Simulation summary

At the hybrid DFT (HSE06) level, boron at an interstitial site (Bᵢ) in yttrium aluminum garnet (Al₅O₁₂Y₃) shows a shortest B–O separation, defect charge +3 of 1.46 Å, a shortest B–O separation, defect charge +1 of 1.36 Å, a shortest B–O separation, defect charge 0 of 1.40 Å and a shortest B–O separation, defect charge -1 of 1.35 Å.
At the hybrid DFT (HSE06) level, interstitial B in MgAl2O4 spinel in Fd-3m shows a shortest B–O separation, defect charge +3 of 1.36 Å, a shortest B–O separation, defect charge +1 of 1.22 Å, a shortest B–O separation, defect charge 0 of 1.31 Å, a shortest B–O separation, defect charge -1 of 1.39 Å, a shortest B–O separation, defect charge -2 of 1.47 Å and a shortest B–O separation, defect charge -3 of 1.58 Å.
According to hybrid DFT (HSE06), boron at an interstitial site (Bᵢ) in bromellite (BeO) (remark: the guest may have taken a host atom's site) has a shortest B–O separation, defect charge +3 of 1.45 Å.
According to DD-RSH-CAM, boron replacing oxygen (B_O) in tetragonal O₂Zr in P4₂/nmc, tetragonal has a shortest B–O separation, defect charge +5 of 1.44 Å, an off-center distance of the B dopant, charge state +5 of 2.22 Å, a shortest B–Zr separation, defect charge -3 of 2.12 Å and an off-center distance of the B dopant, charge state -3 of 0.20 Å.
According to hybrid DFT (HSE06), boron replacing oxygen (B_O) in rhombohedral LiNbO₃ in R3c, rhombohedral has a shortest B–O separation, defect charge -1 of 1.41 Å, an off-center distance of the B dopant, charge state -1 of 1.58 Å, a shortest B–Nb separation, defect charge -3 of 2.06 Å and an off-center distance of the B dopant, charge state -3 of 0.78 Å.
According to DD-RSH-CAM, boron replacing oxygen (B_O) in rutile GeO₂ has a shortest B–O separation, defect charge +5 of 1.45 Å, an off-center distance of the B dopant, charge state +5 of 1.74 Å, a shortest B–O separation, defect charge +3 of 1.45 Å, an off-center distance of the B dopant, charge state +3 of 1.94 Å, a shortest B–O separation, defect charge +2 of 1.45 Å and an off-center distance of the B dopant, charge state +2 of 1.94 Å.
At the DD-RSH-CAM level, boron replacing nitrogen (B_N) in sinoite (N₂OSi₂) shows a shortest B–O separation, defect charge +4 of 1.35 Å, an off-center distance of the B dopant, charge state +4 of 1.68 Å, a shortest B–N separation, defect charge +2 of 1.45 Å, an off-center distance of the B dopant, charge state +2 of 0.50 Å, a shortest B–Si separation, defect charge 0 of 1.89 Å and an off-center distance of the B dopant, charge state 0 of 0.16 Å.
According to DD-RSH-CAM, B on Dy's site in cubic Dy2O3 (on the 8a site with 6 O neighbours at a mean 2.28 Å) (remark: this charge state isn't settled) has a shortest B–O separation, defect charge 0 of 1.37 Å, an off-center distance of the B dopant, charge state 0 of 1.20 Å, a shortest B–O separation, defect charge -1 of 1.36 Å, an off-center distance of the B dopant, charge state -1 of 1.22 Å, a shortest B–O separation, defect charge -2 of 1.36 Å and an off-center distance of the B dopant, charge state -2 of 1.23 Å.